Computed values

## gas-phase ion-pair formation e⁻ + RhMe → Rh⁺ + CH3⁻ + e⁻
ωB97M-V//ωB97X-D3(BJ) results
remark: not checked against measurements; a ground state's spin is unsure; an atom's spin-orbit lowering may be too small
thermochemical threshold at 0 K: 9.50 eV

## lone Pb atom on free-standing defective graphene with a two-atom vacancy
RPBE on r²SCAN+rVV10 geometries results
remark: not checked against measurements; a trap on the path costs more to leave; the highest hop lies on one face, not in the crossing; leaving the opening costs more
trans-sheet penetration energy barrier measured from the as-landed position: 0.50 eV